First-principles data

Within transition-state theory on rev-vdW-DF2//r²SCAN+rVV10, trimethylaluminium adsorbed on a full inhibitor layer of (dimethylamino)trimethylsilane (bound by SiMe3(NMe2) + H* → SiC3H9* + C2H7N; 2.8 per nm²) on amorphous SiO2 with 4.1×10¹⁴ OH/cm² (lateral cell area 1.45 nm², under 10 Pa of gas) (remark: not checked against measurements; one patch of a glass that a learned potential made; the slab has a lower form; with estimated vibrations) is found to have a log10 of the equilibrium fractional coverage by the intact molecule, ignoring reactions (250 °C) of -8.1. Within transition-state theory on optB88-vdW//r²SCAN+rVV10, bis(cyclopentadienyl)dihydridomolybdenum adsorbed on a full inhibitor layer of aniline (bound by aniline → C6H6N* + ½ H2; 2.0 per nm²), less one molecule per cell, on bare W(110) surface (lateral cell area 1.48 nm², under 10 Pa of gas) (remark: not checked against measurements; with estimated vibrations) is found to have a log10 of the equilibrium fractional coverage by the intact molecule, ignoring reactions (250 °C) of 0.0. Within transition-state theory on optB88-vdW//r²SCAN+rVV10, bis(ethylbenzene)molybdenum adsorbed on a full inhibitor layer of ethanol (bound by EtOH + OH* → C2H5O* + H2O; 5.4 per nm²), less one molecule per cell, on amorphous Al2O3 with 7.2 OH per nm² (1.11 nm² cell, gas at 10 Pa) (remark: not checked against measurements; crowded by its periodic images; one patch of a glass that a learned potential made; the slab has a lower form; with estimated vibrations) is found to have a log10 of the equilibrium fractional coverage by the intact molecule, ignoring reactions (250 °C) of -3.0. Within transition-state theory on r²SCAN+rVV10, tricarbonyl(1,3-cyclohexadiene)ruthenium adsorbed on a full inhibitor layer of butylphosphonic acid (bound by BuPO3H2 → PC4H10O3* + ½ H2; 5.6 per nm²), less one molecule per cell, on clean TiN (100) facet (lateral cell area 1.78 nm², under 10 Pa of gas) (remark: not checked against measurements; with estimated vibrations) is found to have a log10 of the equilibrium fractional coverage by the intact molecule, ignoring reactions (250 °C) of -9.3. Tetrakis(dimethylamido)hafnium adsorbed on a full inhibitor layer of aniline (bound by aniline + OH* → C6H6N* + H2O; 2.7 per nm²), less one molecule per cell, on amorphous MoO3 with 4.1 OH per nm² (a model of molybdenum's native oxide) (1.46 nm² cell, gas at 10 Pa) was studied in transition-state theory on HSE06-D3(BJ)//r²SCAN+rVV10 (remark: not checked against measurements; one patch of a glass that a learned potential made; with estimated vibrations), where its log10 of the equilibrium fractional coverage by the intact molecule, ignoring reactions (250 °C) equals 0.0. MoCl5 adsorbed on a full inhibitor layer of 1,2,4-triazole (bound by triazole + NH2* → C2H2N3* + NH3; 3.4 per nm²), less one molecule per cell, on amorphous Si3N4 with 4.3×10¹⁴ cm⁻² NH2 and 4.3×10¹⁴ cm⁻² NH (lateral cell area 1.16 nm², under 10 Pa of gas) was studied in transition-state theory on HSE06-D3(BJ)//r²SCAN+rVV10 (remark: not checked against measurements; one patch of a glass that a learned potential made; the slab has a lower form; with estimated vibrations), where its log10 of the equilibrium fractional coverage by the intact molecule, ignoring reactions (400 °C) equals -1.6. Tetrakis(tert-butoxo)hafnium adsorbed on a full inhibitor layer of butylphosphonic acid (bound by BuPO3H2 + OH* → PC4H10O3* + H2O; 3.3 per nm²), less one molecule per cell, on amorphous HfO2 with 6.7×10¹⁴ OH/cm² (lateral cell area 1.19 nm², under 10 Pa of gas) was studied in transition-state theory on HSE06-D3(BJ)//r²SCAN+rVV10 (remark: not checked against measurements; crowded by its periodic images; one patch of a glass that a learned potential made; with estimated vibrations), where its log10 of the equilibrium fractional coverage by the intact molecule, ignoring reactions (250 °C) equals -5.2. Within transition-state theory on optB88-vdW//r²SCAN+rVV10, (ethylcyclopentadienyl)(pyrrolyl)ruthenium adsorbed on a full inhibitor layer of aniline (bound by aniline → C6H6N* + ½ H2; 1.9 per nm²) on bare Ru(0001) (1.57 nm² cell, gas at 10 Pa) (remark: not checked against measurements; the inhibitors move aside, over an unknown barrier; with estimated vibrations) is found to have a log10 of the equilibrium fractional coverage by the intact molecule, ignoring reactions (250 °C) of 0.0. Within transition-state theory on optB88-vdW//r²SCAN+rVV10, H2 adsorbed on a full inhibitor layer of (dimethylamino)trimethylsilane (bound by SiMe3(NMe2) → SiC5H14N* + ½ H2; 2.0 per nm²) on bare Mo(110) surface (lateral cell area 1.54 nm², under 10 Pa of gas) (remark: r2SCAN+rVV10 missed its lab check on layers' densities and losses) is found to have a log10 of the equilibrium fractional coverage by the intact molecule, ignoring reactions (250 °C) of -9.4.